Ca2NI (space group P63/mmc) (biaxial ε_∥ = +2%, (10-10) plane) was studied in B3LYP, where its computed lowest direct band-gap energy E_dir equals 3.765 eV.

HfPt2S4Se2 (space group P-3m1) (with the lattice vectors of HfSn2S4Se2) was studied in HSE06, where its computed band gap equals 1.63 eV.

Within PBEsol, CoNi2Cd3 (space group P4/mmm) is found to have a lowest ω_opt(Γ) (< 0 if imaginary) of 100.4 cm-1.

Within PBEsol, BeZn4SSe4 (space group R3m) is found to have a lowest ω_opt(Γ) (< 0 if imaginary) of 39.83 cm-1.

cuprous chromite (CuCrO2) (space group Cmcm) (uniaxial strain ∥ [100]: +3%) was studied in B3PW91, where its magnetization M equals 0.00 μB/atom.

Within GAM, CsK3S2 (space group P-4m2) is found to have a C13 of 9.42 GPa, a C33 of 30.83 GPa, a C44 of 3.90 GPa, a ν (Hill average) of 0.330, a polycrystalline longitudinal elastic wave velocity v_l of 3.327 km/s and a v_t (polycrystal) of 1.677 km/s.

Ti2Pt2Au2InAl (space group P-4m2) was studied in MACE-MPA-0 (machine-learned potential), where its lowest ω_opt(Γ) (< 0 if imaginary) equals 48.47 cm-1.

Within r2SCAN, cesium tellurate (Cs2TeO4) (space group I4/mmm) (with the lattice vectors of Rb2TeO4) is found to have a static dielectric constant κ of 15.3.